| compound | space group | system | theory | remark | result |
|---|---|---|---|---|---|
| MgHf2Ga9 | P4/mmm, no. 123 | Ti dopant on a Hf site (Ti_Hf), sublattice concentration 1/8 | r²SCAN | - | average DOS within approximately ±0.4 eV of the Fermi level 0.377 states/eV per atom |
| beta-RbCrCl3 | C2/m, no. 12 | (100) surface, 6.0 Å thick | PBEsol | not the ground state | ionization potential (IP) 3.21 eV |
| VPd4Cu3 | Pmma, no. 51 | - | PBEsol | - | average DOS within approximately ±0.4 eV of the Fermi level 0.786 states/eV per atom |
| ordered Ta2Se1.5S1.5 | Pm, no. 6 | - | PBEsol | - | transverse elastic wave velocity in the polycrystal 2.417 km/s; Debye temperature from elastic constants 303.7 K |